The (Hᵢ–B(Mg)) defect complex in magnesium oxide (most favourable atomic arrangement for each defect charge) was studied in DFT-HSE06 (remark: not checked against measurements), where its relaxation volume (charge 0) equals 4.5 Å³, its slope of the formation energy with tensile biaxial strain in the (001) plane (charge 0) equals -64 meV/%, its slope of the formation energy with tensile strain under uniaxial stress along [110] (charge 0, minimum over orientations) equals -67 meV/% and its slope of the formation energy with tensile strain under uniaxial stress along [110] (charge 0, maximum over orientations) equals 6 meV/%. Within DFT-r2SCAN, Liᵢ in monoclinic hafnium oxide (space group P2₁/c) (at the global minimum of its migration energy profile) (remark: not checked against measurements) is found to have a relaxation volume (charge +1, Fermi level at the valence band top) of 2.4 Å³ and a relaxation volume (charge +1, Fermi level at the conduction band bottom) of 3.3 Å³. Within DD-r²SCAN, interstitial F next to interstitial H in zinc-blende SiGe (space group F-43m) (an ordered alloy, in its lowest form at each charge) (remark: not checked against measurements) is found to have a relaxation volume (charge 0) of 17.3 Å³, a slope of the formation energy with tensile biaxial strain in the (001) plane (charge 0) of -122 meV/%, a slope of the formation energy with tensile strain under uniaxial stress along [110] (charge 0, minimum over orientations) of -68 meV/% and a slope of the formation energy with tensile strain under uniaxial stress along [110] (charge 0, maximum over orientations) of -49 meV/%. Within DD-r²SCAN, the (V(Si)–O(C)) defect complex in 4H-silicon carbide (most favourable atomic arrangement for each defect charge) (remark: not checked against measurements) is found to have a relaxation volume (charge -1, Fermi level at the valence band top) of -0.1 Å³, a relaxation volume (charge -1, Fermi level at the conduction band bottom) of -0.6 Å³, a slope of the formation energy with tensile biaxial strain in the (001) plane (charge -1, Fermi level at the valence band top) of 22 meV/%, a slope of the formation energy with tensile strain under uniaxial stress along [100] (charge -1, Fermi level at the valence band top, minimum over orientations) of -21 meV/% and a slope of the formation energy with tensile strain under uniaxial stress along [100] (charge -1, Fermi level at the valence band top, maximum over orientations) of 59 meV/%. The (F(O)–C(O)) defect complex in ordered Hf₀.₅Zr₀.₅O₂ (space group Pc) (ordered alloy, ground-state structure in each charge state) was studied in DFT-r2SCAN (remark: not checked against measurements), where its relaxation volume (charge +1, Fermi level at the valence band top) equals 7.2 Å³, its relaxation volume (charge +1, Fermi level at the conduction band bottom) equals 9.3 Å³, its slope of the formation energy with tensile biaxial strain in the (001) plane (charge +1, Fermi level at the valence band top) equals -85 meV/% and its slope of the formation energy with tensile strain under uniaxial stress along [100] (charge +1, Fermi level at the valence band top) equals 22 meV/%. The (C(O)–C(O)) defect complex in β-gallium oxide (most favourable atomic arrangement for each defect charge) was studied in DD-r²SCAN (remark: not checked against measurements), where its relaxation volume (charge -1, Fermi level at the valence band top) equals 8.4 Å³ and its relaxation volume (charge -1, Fermi level at the conduction band bottom) equals 1.2 Å³. Clᵢ in lanthanum disilicide (space group I4₁/amd) was studied in DFT-r2SCAN, where its relaxation volume (216-site supercell) equals 28.1 Å³, its distance from the defect atom to the nearest Si atom equals 2.63 Å and its Bader charge of the Cl defect atom equals -0.81 e. O on N's site next to interstitial H in wurtzite GaN (space group P63mc) (in its lowest form at each charge) was studied in DFT-HSE06 (remark: not checked against measurements), where its relaxation volume (charge 0) equals 3.8 Å³, its slope of the formation energy with tensile biaxial strain in the (001) plane (charge 0) equals -46 meV/%, its slope of the formation energy with tensile strain under uniaxial stress along [100] (charge 0, minimum over orientations) equals -24 meV/% and its slope of the formation energy with tensile strain under uniaxial stress along [100] (charge 0, maximum over orientations) equals 1 meV/%. Within DFT-r2SCAN, v(Al) in vanadium trialuminide (space group I4/mmm) (site with mult. 2, site symm. 4/mmm, Al3Ti-type (D0_22) structure) is found to have a relaxation volume (108-site supercell) of -2.3 Å³. Within DFT-PBEsol, Ga on Si's site next to a vacancy of Si in diamond cubic Si (space group Fd-3m) (in the lowest form on its migration path) (remark: the same calculation in r2SCAN missed its lab check) is found to have a relaxation volume (charge 0) of -14.2 Å³. Ni on Sc's site in L12 Al3Sc (space group Pm-3m) was studied in DFT-PBEsol (remark: not checked against measurements), where its relaxation volume equals -4.6 Å³, its slope of the formation energy with tensile biaxial strain in the (001) plane (minimum over orientations) equals 19 meV/%, its slope of the formation energy with tensile biaxial strain in the (001) plane (maximum over orientations) equals 86 meV/%, its slope of the formation energy with tensile strain under uniaxial stress along [100] (minimum over orientations) equals -20 meV/% and its slope of the formation energy with tensile strain under uniaxial stress along [100] (maximum over orientations) equals 35 meV/%. The (Oᵢ–Si(Ga)) defect complex in IGZO (space group P2/m) (ordered cations, ground-state configuration in each charge state) was studied in DD-r²SCAN (remark: the pair may not be bound; not checked against measurements), where its relaxation volume (charge +2, Fermi level at the valence band top) equals 10.3 Å³ and its relaxation volume (charge +2, Fermi level at the conduction band bottom) equals 17.6 Å³. Within DFT-PBEsol, Mgᵢ in indium phosphide (at the global minimum of its migration energy profile) (remark: the same calculation in r2SCAN missed its lab check) is found to have a relaxation volume (charge +2, Fermi level at the valence band top) of 19.9 Å³ and a relaxation volume (charge +2, Fermi level at the conduction band bottom) of 45.6 Å³. Clᵢ in PdAl (space group P2₁3) was studied in DFT-r2SCAN (remark: a host atom left its site as it relaxed), where its relaxation volume (216-site supercell) equals 28.5 Å³ and its distance from the defect atom to the nearest Al atom equals 2.19 Å. Within DD-r²SCAN, C on Si's site next to interstitial Cu in α-quartz SiO2 (space group P3221) (in its lowest form at each charge) (remark: not checked against measurements) is found to have a relaxation volume (charge 0) of 28.1 Å³. Within RPBE, Ga(Ti) in titanium nitride (remark: not checked against measurements) is found to have a relaxation volume of 1.1 Å³, a slope of the formation energy with tensile biaxial strain in the (001) plane of -27 meV/% and a slope of the formation energy with tensile strain under uniaxial stress along [100] of -11 meV/%. Laᵢ in gallium arsenide (at the global minimum of its migration energy profile) was studied in DFT-HSE06 (remark: the same calculation in r2SCAN missed its lab check), where its relaxation volume (charge +3, Fermi level at the valence band top) equals 47.5 Å³ and its relaxation volume (charge +3, Fermi level at the conduction band bottom) equals 103.8 Å³. Zn(Zr) in monoclinic zirconia (space group P2₁/c) (most favourable atomic arrangement for each defect charge) was studied in DFT-HSE06 (remark: not checked against measurements), where its relaxation volume (charge -2, Fermi level at the valence band top) equals 1.4 Å³, its relaxation volume (charge -2, Fermi level at the conduction band bottom) equals 2.6 Å³, its slope of the formation energy with tensile biaxial strain in the (001) plane (charge -2, Fermi level at the valence band top) equals -81 meV/% and its slope of the formation energy with tensile strain under uniaxial stress along [100] (charge -2, Fermi level at the valence band top) equals -76 meV/%. Within DFT-r2SCAN, carbon displaced off-center from the cobalt lattice site in cobalt monosilicide (space group P2₁3) is found to have a relaxation volume (216-site supercell) of 1.3 Å³, a distance from the defect atom to the nearest Co atom of 1.88 Å, a displacement of the C defect atom from the center of its site of 1.09 Å and a Bader charge of the C defect atom of -2.06 e. The (Hᵢ–Hᵢ) defect complex in hafnon (hafnium silicate) (most favourable atomic arrangement for each defect charge) was studied in DFT-HSE06 (remark: not checked against measurements), where its relaxation volume (charge 0) equals 3.5 Å³, its slope of the formation energy with tensile biaxial strain in the (001) plane (charge 0) equals -111 meV/% and its slope of the formation energy with tensile strain under uniaxial stress along [100] (charge 0) equals -53 meV/%. Within DFT-HSE06, the (Oᵢ–Hᵢ) defect complex in bixbyite indium oxide (space group Ia-3) (most favourable atomic arrangement for each defect charge) (remark: not checked against measurements) is found to have a relaxation volume (charge -1, Fermi level at the valence band top) of 12.1 Å³, a relaxation volume (charge -1, Fermi level at the conduction band bottom) of 6.1 Å³, a slope of the formation energy with tensile biaxial strain in the (001) plane (charge -1, Fermi level at the valence band top) of -132 meV/%, a slope of the formation energy with tensile strain under uniaxial stress along [110] (charge -1, Fermi level at the valence band top, minimum over orientations) of -77 meV/% and a slope of the formation energy with tensile strain under uniaxial stress along [110] (charge -1, Fermi level at the valence band top, maximum over orientations) of -12 meV/%. Within DFT-r2SCAN, Si(Ga) in CuAu-I ordered In₀.₅Ga₀.₅As (ordered alloy, ground-state structure in each charge state) (remark: not checked against measurements) is found to have a relaxation volume (charge +1, Fermi level at the valence band top) of -1.7 Å³, a relaxation volume (charge +1, Fermi level at the conduction band bottom) of 13.6 Å³, a slope of the formation energy with tensile biaxial strain in the (001) plane (charge +1, Fermi level at the valence band top) of -20 meV/% and a slope of the formation energy with tensile strain under uniaxial stress along [100] of the tetragonal cell (charge +1, Fermi level at the valence band top) of -10 meV/%. Within DFT-r2SCAN, Oᵢ in tungsten carbide (space group P-6m2) (energetically preferred site, O with 3 W and 6 C neighbors) (remark: rough, from a coarse k-mesh) is found to have a relaxation volume of 9.5 Å³. W(Si) in pentatungsten trisilicide (space group I4/mcm) (site of multiplicity 4 and symmetry 422) was studied in DFT-r2SCAN, where its relaxation volume (128-site supercell) equals 8.6 Å³ and its Bader charge of the antisite W atom equals -0.13 e.